crystal & case & theory & remark & result \\
\hline
cubic AlP & interstitial Si atom (Si$_\text{i}$), defect charge of +2 & DFT (r2SCAN) & rough, as an atom is too loosely held to be harmonic & isotropic on-site force constant of Si 5.6 eV/Å² \\
amorphous oxide with a metal composition of In:Ga:Zn = 1:3:2 & Ga atom (bonded to 4 O at 1.79 to 1.89 Å), defect-free, melt-quenched sample 2 & HSE06 on r2SCAN geometries & such values missed their lab check; a learned potential made the glass & C_Q (e²qQ/h) of ⁷¹Ga -17.7 MHz \\
clean Ru(0001) & bis(2,4-dimethylpentadienyl)ruthenium adsorbed on a full inhibitor layer of bis(dimethylamino)dimethylsilane (bound by SiMe2(NMe2)2 → SiC6H17N2* + ½ H2; 1.9 per nm²), less one molecule per cell,, 1.57 nm² supercell & transition-state theory on r2SCAN+rVV10 & not checked against measurements; with estimated vibrations & Arrhenius parameter E$_{a}$ of molecular desorption at 250 °C 1.10 eV; log10 of the attempt frequency for molecular desorption in s⁻¹ at 250 °C 19.7; log10 of the molecular desorption rate constant in s⁻¹ at 150 °C 6.5; log10 of the molecular desorption rate constant in s⁻¹ at 250 °C 9.0; log10 of the molecular desorption rate constant in s⁻¹ at 350 °C 10.7 \\
gaseous Ir(C2H4)⁺ & triplet, cation of: (ethylene)iridium & r2SCAN-D4//ωB97X-D3(BJ) & the singlet is spin-contaminated, so the true gap is probably about twice this & ΔE(triplet → singlet) excluding zero-point energy 0.25 eV \\
CH$_{3}$CHC* → CH$_{2}$CHC* + H* on Ir(111) & - & optB88-vdW//rev-vdW-DF2 & not checked against measurements & ΔE$_{rxn}$ (species adsorbed separately) 0.11 eV \\
OH-terminated amorphous HfO$_{2}$ (6.7 OH nm⁻²) & reaction [C2H2N3]* + Hf(NMe2)4 → NMe2* + [C2H2N3]Hf(NMe2)3* (Hf(NMe2)4 = tetrakis(dimethylamido)hafnium) at a full inhibitor layer of 1,2,4-triazole (bound by triazole + OH* → C2H2N3* + H2O; 4.2 per nm²), less one molecule per cell,, 1.19 nm² supercell & optB88-vdW//r2SCAN+rVV10 & not checked against measurements; from a constrained structure, not a true saddle; one patch of a glass that a learned potential made & transition-state level, with the zero of energy at the separated reactants -0.18 eV; activation energy E$_{a}$ referenced to the adsorbed state 1.18 eV \\
alpha-Al$_{2}$O$_{3}$ & interstitial Ru atom (Ru$_\text{i}$), energetically preferred configuration in each charge state & DD-r2SCAN & not checked against measurements & relaxation volume (charge state +1, electron reservoir at the VBM) 15.8 Å3; relaxation volume in charge state +1 with the Fermi level at the conduction band minimum 23.9 Å3 \\
isolated neutral Ti–Cu atom pair & spin-polarized (unrestricted), lowest state found & scalar-relativistic r2SCAN & - & number of spin-up minus spin-down electrons with the atoms 0.5 Å apart 1; number of spin-up minus spin-down electrons with the atoms 0.6 Å apart 3; number of spin-up minus spin-down electrons with the atoms 0.7 Å apart 3; number of spin-up minus spin-down electrons with the atoms 0.8 Å apart 3; number of spin-up minus spin-down electrons with the atoms 0.9 Å apart 3; number of spin-up minus spin-down electrons with the atoms 1 Å apart 3 \\
the gas-phase dissociative ionization e⁻ + ZrH2Cl2 → ZrH2Cl + Cl⁺ + 2 e⁻ & - & r2SCAN-D4//ωB97X-D3(BJ) & not checked against measurements; a structure keeps a stray imaginary mode & 0 K thermochemical threshold energy 18.27 eV \\
V_O–H complex near the a-HfO$_{2}$/a-In$_{3}$GaZn$_{2}$O$_{8}$ interface & z = 5.1 Å into amorphous HfO$_{2}$, with z = 0 at interface 1 & hybrid DFT (HSE06) & one site in one model; the defect moves or rebonds away from this site; a lower structure may be missing; the passivant doesn't stay bonded at the defect; not checked against measurements & E$_{b}$ (positive if bound) vs. interstitial H 5.6 Å into amorphous HfO$_{2}$, E$_{F}$ at the valence band maximum of amorphous In$_{3}$GaZn$_{2}$O$_{8}$ 0.13 eV; E$_{b}$(H) referenced to H interstitial 5.6 Å inside a-HfO$_{2}$, bound > 0, E$_{F}$ = midgap of a-In$_{3}$GaZn$_{2}$O$_{8}$ 0.13 eV; binding energy (positive if bound) relative to interstitial H 5.6 Å into the amorphous HfO$_{2}$, Fermi level at the CBM of amorphous In$_{3}$GaZn$_{2}$O$_{8}$ 0.13 eV \\
phosphosilicate glass with one P to eight Si (modelled as Si32P4O74) & one H2O molecule, at one cell's lowest site, centred 1.96 Å from the nearest atom of the undisturbed glass, closest contact H to O 1.63 Å & r2SCAN on r2SCAN+rVV10 geometries & not checked against measurements; the glass is a bond-switching model & incorporation energy E$_{inc}$ (free-gas reference, negative means bound) -0.43 eV \\
bare TiN(100) & bis(ethylbenzene)molybdenum adsorbed on a full inhibitor layer of aniline (bound by aniline → C6H6N* + ½ H2; 4.5 per nm²), 1.78 nm² cell & transition-state theory on optB88-vdW//r2SCAN+rVV10 & not checked against measurements; a structure isn't fully relaxed; with estimated vibrations & Arrhenius parameter E$_{a}$ of molecular desorption at 250 °C 0.80 eV; log10 of the molecular desorption rate constant in s⁻¹ at 150 °C 8.9; log10 of the molecular desorption rate constant in s⁻¹ at 250 °C 10.8; log10 of the molecular desorption rate constant in s⁻¹ at 350 °C 12.0 \\
amorphous Si$_{3}$N$_{4}$ with NH$_{2}$ and NH surface densities of 4.3 and 4.3 nm⁻², respectively & C atom (bonded to H, O and 2 C) of intact adsorbed AlMe2(OiPr), areal coverage of 0.86 per square nanometer & HSE06 ΔSCF on r2SCAN+rVV10 geometries & its lab check passed, but had no case like this; one small patch, and a learned potential made the glass; the surface is metastable, as it has a lower form & C 1s XPS peak position on a binding-energy scale zeroed at the adsorbate-free surface's vacuum level and calibrated with one measured line 290.21 eV \\
surface-bound Al(N(CH$_{3}$)$_{2}$)I2 on the (110) facet of gamma-phase TiAl terminated by aluminum atoms & - & optB88-vdW//rev-vdW-DF2 & the same calculation in rev-vdW-DF2 missed its lab check; some starts fell apart, so it may be short-lived & adsorption energy, with more negative values meaning stronger binding -2.62 eV; formation energy relative to Al(s), CH$_{4}$(g), NH$_{3}$(g), HI(g) and H$_{2}$(g) -3.22 eV \\
OSG (SiCOH) with a Si-CH$_{2}$-Si to Si-O-Si ratio of 1:3 (Si$_{32}$C$_{16}$O$_{48}$H$_{32}$ cell) & reaction Si-O + HF → Si-F + H-O of one molecule with one Si-O bond, for one representative 1.63 Å Si–O bond, attacked Si coordinated by 4 O, leaving O by 2 Si, Si–O–Si angle 128° & r2SCAN on r2SCAN+rVV10 geometries & barely checked against measurements; the glass is a bond-switching model; probably about 0.2 eV too low, to judge by coupled cluster on molecules & transition-state energy relative to the gas-phase molecule and pristine glass 1.21 eV; barrier height from the molecule's lowest-energy configuration adjacent to the bond 1.53 eV \\
gaseous GaMe(hfac)⁺ & singlet, cation of: (hexafluoroacetylacetonato)(methyl)gallium & ωB97X-D3(BJ) & - & Ga–C distance (center to ligand) 1.910 angstrom; Ga–O distance (center to ligand) 1.849 angstrom; bond angle ∠(C–Ga–O) 132 °; ∠O–Ga–O 96 ° \\